Simulation summary

Q: What does PBEsol give for chalcopyrite CdSiSb2?
A: The formation energy per atom is 0.09 eV atom⁻¹.

Task: estimate the MACE-MPA-0+D3(BJ) (machine-learned potential) result for Pt2SnHfSe8 [P2/m, no. 10].
Answer: formation energy per atom -0.58 eV atom⁻¹

Task: estimate the LDA result for Sn2TlRbCl6 [R3, no. 146] (remark: doubtful: it relaxed to a cell whose proportions differ from the given one's by over 8%).
Answer: formation energy per atom -1.35 eV atom⁻¹

Q: What does r2SCAN give for Au2Hf [I4/mmm, no. 139]?
A: The formation energy per atom is -0.60 eV atom⁻¹.

Q: What does PBEsol give for BiHg3ClI2 [Pm, no. 6]?
A: The formation energy per atom is -0.32 eV atom⁻¹.

Task: estimate the PBEsol result for PbZnAg2Se4 [I-4, no. 82].
Answer: formation energy per atom -0.23 eV atom⁻¹

Q: What does r2SCAN+D3(BJ) give for SnHf2STe5 [Cm, no. 8]?
A: The formation energy per atom is -0.78 eV atom⁻¹.

Q: What does HSE06 give for In2Mg6Ba [P4/mmm, no. 123]?
A: The formation energy per atom is -0.19 eV atom⁻¹.

Task: estimate the PBEsol result for AuCuY2 [Fm-3m, no. 225].
Answer: formation energy per atom -0.54 eV atom⁻¹

Q: What does mBEEF give for VTiC [I-42d, no. 122] (remark: doubtful: it includes the strain energy of another functional's geometry)?
A: The formation energy per atom is -0.59 eV atom⁻¹.

Task: estimate the optB88-vdW result for NbLiTe2 [P63/mmc, no. 194].
Answer: formation energy per atom -0.68 eV atom⁻¹

Task: estimate the r2SCAN result for Nb2PtAu [P4/mmm].
Answer: formation energy per atom -0.40 eV atom⁻¹